DFT results

| Crystal | Symmetry | System | measured | Method | Remark | Result |
|---|---|---|---|---|---|---|
| monoclinic Bi$_{2}$SrO$_{4}$ | C2/m | substitutional sodium impurity at the bismuth site (site 2 of 2), 1 in 8 | - | r2SCAN+rVV10 | - | maximum atom-resolved spin moment 0.845 μ_B |
| rhombohedral Al$_{9}$Mg$_{5}$ | R-3m | - | - | HSE12s | - | DOS within ~0.4 eV of E$_{F}$ 0.370 states/eV per atom |
| monoclinic VTa$_{3}$Hf$_{2}$C$_{6}$ | C2/m | neutral carbon vacancy (next to 3 Hf and 3 Ta), 36-atom cell | - | r²SCAN | - | DOS within ~0.4 eV of E$_{F}$ 0.306 states/eV per atom |
| rhombohedral YNaK$_{2}$Cl$_{6}$ | R-3 | - | - | DD-r2SCANH | - | calculated band gap 8.80 eV |
| monoclinic HgAu$_{2}$SiSTe$_{3}$ | Cm | - | - | optPBE-vdW | - | average volume per atom 29.7 A^3/atom |
| hexagonal PtLaAs | P6$_{3}$/mmc | substitutional silver impurity at the platinum site, 1 in 8 | - | r²SCAN | - | length of lattice vector a 4.376 Å; c-axis lattice parameter 8.234 Å; mean distance between the dopant and its 3 nearest neighbours 2.560 Å; atomic volume change ΔΩ/Ω$_{0}$ 0.833 % |
| monoclinic Al$_{8}$Cd$_{2}$As$_{7}$PS$_{2}$ | Pm | - | - | PBEsol+D3(BJ) | doubtful | average electron effective mass 0.34 m_0 |
| trigonal Ni$_{3}$Co$_{3}$ZrGe$_{6}$ | P31m | neutral nickel vacancy, 39-atom cell, from the pure elements | - | MACE-MPA-0 (machine-learned potential) | - | defect formation enthalpy ΔH$_{f}$ 0.79 eV |
| trigonal Al$_{6}$Zn$_{3}$La$_{2}$ | P31m | substitutional zirconium impurity at the lanthanum site, 1 in 6 | - | PET-MAD-S 1.6 (machine-learned potential) | - | ΔE$_{sub}$ 1.42 eV |
| monoclinic CdPb$_{4}$Te$_{5}$ | C2/m | - | - | PBEsol | doubtful: it relaxed to a cell whose proportions differ from the given one's by over 8% | E$_{f}$ -0.35 eV atom⁻¹ |
| rhombohedral InAuPdLa | R3m | - | - | MS1 | - | DOS within ~0.2 eV of E$_{F}$ 0.589 states/eV per atom; average band velocity magnitude at E$_{F}$ 5.388 10⁵ m/s |
| monoclinic In$_{2}$Te | C2/m | - | In2Te (orthorhombic, Pnnm): formation enthalpy -79.9 kJ/mol, or -0.276 eV/atom (298 K) | r²SCAN | doubtful: it includes the strain energy of another functional's geometry | E$_{f}$ -0.25 eV atom⁻¹ |
| cubic InAuPdY | F-43m | neutral gold antisite on the palladium site, 32-atom cell, from the pure elements | - | r2SCAN+SOC | doubtful: it includes the strain energy of another functional's geometry | defect formation enthalpy ΔH$_{f}$ 0.15 eV |
| cubic Sn$_{4}$Pt$_{3}$U$_{3}$ | I-43d | substitutional cadmium impurity at the tin site, 1 in 16 | - | PBEsol | not the ground state | ΔE$_{sub}$ 1.07 eV |
| tetragonal Nb$_{5}$Se$_{4}$ | I4/m | (101) face, 9.7 Å film | - | r²SCAN | - | DOS within ~0.2 eV of E$_{F}$ 0.636 states/eV per atom |
| tetragonal ZnZrSc$_{2}$ | P4/mmm | (110) face, 9.0 Å film | - | HISS | - | DOS within ~0.2 eV of E$_{F}$ 0.447 states/eV per atom |